First-principles data

PbZrO3 in Pnma by G0W0 with spin-orbit coupling -> calculated band-gap energy 3.68 eV
PON in Ima2 by HSE -> calculated band-gap energy 7.07 eV
K2Li3InO4 in P-1 by r²SCAN -> calculated band-gap energy 3.19 eV
MgF2 in Pbcn by HSE -> calculated band-gap energy 9.66 eV [measured: MgF2 (P42/mnm): band gap 12.2 eV]